DFT results

[DFT-HSE06] PdMn (space group P4/mmm, tetragonal), external pressure of 6 GPa (remark: not the ground state): DOS within ~0.2 eV of E_F = 0.305 states/eV per atom, degree of spin polarisation around E_F = -17.47 %, highest spin magnetic moment among all atomic sites = 4.421 μB; vs observed: PdMn (CuAuI type, P4/mmm) at ambient pressure: ordered moment = 4.4 μB (for Mn, 298 K, neutron diffraction)
[EAM (force field)] Cu₆CoPt (space group P4/mmm, tetragonal), under biaxial strain of +2.4% in the (001) plane, other dimensions fixed: energy relative to the unstrained structure = 11.33 meV per atom, mean in-plane normal stress in the tension-positive convention = 5.857 GPa
[DFT-r2SCAN] Zn₃Cu₂Ni₃ (space group Immm, orthorhombic), +1.5% equibiaxial strain in (001): DOS within ~0.2 eV of E_F = 0.363 states/eV per atom, energy relative to the unstrained structure = 5.290 meV per atom, mean in-plane normal stress in the tension-positive convention = 4.678 GPa
[DFT-r2SCAN] In₃Rh₂ (space group P3̄m1, trigonal): mean atomic volume = 19 Å³ per atom
[LAK] Sn₂TaS₂Se₄ (space group C2/m, monoclinic): DOS within ~0.2 eV of E_F = 0.175 states/eV per atom
[DFT-PBEsol] CuCo (space group P3̄m1, trigonal), external pressure of 15 GPa: ΔV/V = -6.319 %
[DFT-r2SCAN] Ni₂TaHg (space group P4/mmm, tetragonal): mean atomic volume = 15 Å³ per atom
[DFT-r2SCAN] PdF3 (space group R-3c), +1.2% biaxial strain in the (10-10) plane: computed VBM–CBM gap = 0.0 eV
[PBEsol+DMFT] ZrMn2Pd9 (space group P4/mmm): largest paramagnetic-state d-shell local moment at long times = 4.060 μB, highest instantaneous on-site magnetic moment of the d electrons = 4.145 μB
[DFT-r2SCAN] SnCa₂S₂Se₂ (space group I4/mmm, tetragonal): crystal density = 3.828 g/cc, nearest-neighbor distance averaged over all atoms = 2.628 Å, unit cell dimension a = 4.942 Å, cell length c = 14.95 Å, ⟨d_NN⟩ (Sn site, 6-fold coordination) = 2.520 Å
[G0W0+BSE] ZrAl₂BaO₆ (space group R32, rhombohedral): E_B of the lowest-lying direct exciton = 0.555 eV, spectral position of the lowest-energy bright exciton = 4.378 eV, RI at 589 nm (incl. excitons) = 2.120
[DFT-r2SCAN] URhGa5 (space group P4/mmm), +0.8% uniaxial strain along [100]: cell length c = 6.701 Å, crystal density = 9.230 g/cc, nearest-neighbor distance averaged over all atoms = 2.650 Å, shortest U nearest-neighbour distance = 2.934 Å, maximum distance from U to its first-shell neighbors = 3.350 Å, ⟨ε_⊥⟩ = -0.160 %; vs observed: unstrained URhGa5 (HoGa5Co type, P4/mmm): a = 4.299, c = 6.8 Å